Li₂CaSiS₄ [I-42m, tetragonal]; r2SCAN meta-GGA; energy of formation: -1.52 eV per atom
K₃HPo [Pm-3m, cubic]; r²SCAN+rVV10; energy of formation: -0.81 eV per atom
Fe₂Sn(PO₄)₃ [R-3c, rhombohedral]; r²SCAN+U; energy of formation: -2.13 eV per atom
Fe(N2H5)2(SO4)2 [P-1]; r²SCAN+U+rVV10; energy of formation: -0.92 eV per atom
Sc₅ZnIn₃ [P6₃/mcm, hexagonal]; r2SCAN meta-GGA; energy of formation: -0.49 eV per atom
Fr₅I₄Cl [Immm, orthorhombic]; r²SCAN+rVV10; energy of formation: -1.78 eV per atom
Na₂MnCl₄ [Cmmm, orthorhombic]; r²SCAN+U+rVV10; energy of formation: -1.90 eV per atom
Ba₃Cu₂Sn₄ [C2/m, monoclinic]; r2SCAN meta-GGA; energy of formation: -0.57 eV per atom